Simulation summary

ωB97M-V//ωB97X-D3(BJ) predicts that the gas-phase dissociation BBr3(NCMe) → BBr2(NCMe) + Br (NCMe: acetonitrile) (remark: not checked against measurements) has a D_0 of 2.89 eV.